Calculated properties

Formula; Symmetry; System; Theory; Remark; Result
calcium nickel phosphide CaNi2P4; Fddd; (010) surface, 9.2 Å film; WC; doubtful: it includes the strain energy of another functional's geometry; surface energy 1.23 J/m²
potassium bismuth sulfide KBiS2; P-3m1; (10-10) surface, 10.5 Å film; optB86b-vdW; -; electron affinity 3.53 eV
Sc3CuAl2; P4/mmm; (101) surface, 9.2 Å film; DFT (PBEsol); -; calculated band gap 0.00 eV
MoAl intermetallic; Fd-3m; (001) surface, 6.2 Å film; r2SCAN meta-GGA; -; surface energy 2.40 J/m²
indium manganese gallium oxide InMn2GaO6; R3; gallium-site silicon, 1 in 4; DFT (PBEsol); -; calculated gap between filled and empty levels 0.000 eV
TiRhCo2 intermetallic; P4/mmm; rhodium-site iron, 1 in 8; r2SCAN meta-GGA; doubtful: the cells may be in different spin or electronic states, so their differences needn't come from the stated change; "lattice constant a 3.602 Å; lattice constant c 3.876 Å; mean distance from the doped site to its 12 nearest neighbours 2.585 Å; change in volume per atom 3.893 %"
ordered Hf0.5Zr0.5C; P-3m1; neutral zirconium self-interstitial, 36-atom cell; r2SCAN+SOC; -; density of states within about 0.4 eV of the Fermi level 0.197 states/eV per atom
Ti2RuNiSb2; I-42d; -; DFT (PBEsol); -; volume 17.8 Å³ per atom
Ba1 Ga1 Ge1 H1; P3m1; (11-20) surface, 6.5 Å film; r2SCAN+D3(BJ); -; ionization energy 3.68 eV
scandium aluminum indium selenide Sc8Al3InSe4; R-3m; -; DFT (PBEsol); -; formation energy -0.97 eV per atom
Ti2TaMo6 intermetallic; C2/m; (001) surface, 8.2 Å film; vdW-DF2; -; density of states within about 0.2 eV of the Fermi level 1.056 states/eV per atom
InGa3N3As; Cm; (010) surface, 3.5 Å film; r2SCAN meta-GGA; -; ionization energy 5.61 eV